## Ge2Se3 (R-3m, No. 166), at T = 300 K
r2SCAN+rVV10 results
median group velocity v_g of the heat carriers in the most thermally resistive direction: 1.5 km/s
median lifetime of heat-carrying phonons along the direction of lowest thermal conductivity: 27 ps